crystal & symmetry & case & theory & remark & result \\
\hline
ordered Al$_{0.75}$Ga$_{0.25}$N & No. 215 & - & MS0 & - & volume 10.6 Å³/atom \\
FeRh$_{3}$Al$_{2}$ & No. 123 & uniaxial strain ε = +1.5% along [100] & optPBE-vdW & - & volume 13.7 Å³/atom \\
K$_{3}$La$_{2}$TbS$_{6}$ & No. 12 & - & HSE06 hybrid DFT & - & net magnetic moment 0.50 μB/atom \\
Hf$_{2}$PtAu & No. 65 & - & r2SCAN meta-GGA & - & formation energy -0.72 eV/atom \\
Zr2Fe2Sn & Cmmm & - & MACE-MPA-0 (machine-learned potential) & - & shear modulus (Hill average) 38.30 GPa; Young's modulus (Hill average) 102.4 GPa; Poisson's ratio (Hill average) 0.337; longitudinal speed of sound in a polycrystal 4.541 km/s; transverse speed of sound in a polycrystal 2.254 km/s; elastic Debye temperature 286.4 K \\
Sr2Ca2Pb2P2BiSb & Cm & - & r2SCAN meta-GGA & - & volume 32.7 Å³/atom \\
MgPbSeS & No. 1 & - & r2SCAN+rVV10 & - & formation energy -1.08 eV/atom \\
Ba$_{2}$MgV$_{2}$O$_{8}$ & No. 166 & - & HSE06 hybrid DFT & - & volume 14.6 Å³/atom \\
Ge$_{3}$Pb$_{3}$C$_{2}$ & No. 25 & - & HSE06 hybrid DFT & - & theoretical band gap 0.00 eV \\
In$_{2}$GeSTe$_{2}$ & No. 156 & - & PET-OMat-S (machine-learned potential) & without LO-TO splitting & highest zone-center phonon frequency 181 cm-1 \\
CsMgRhCl$_{6}$ & No. 149 & - & DFT (PBEsol) & - & bulk modulus 20 GPa \\
V$_{2}$Ru & No. 139 & - & PET-OMAD-S (machine-learned potential) & - & shear modulus (Hill average) 100.3 GPa; Young's modulus (Hill average) 263.0 GPa; elastic constant C11 374.4 GPa; elastic constant C12 163.9 GPa; elastic constant C13 160.1 GPa; elastic constant C33 363.9 GPa \\